- AuZn [No. 221], at the lattice parameters of CuZn: DFT (PBEsol) incompressibility 401 GPa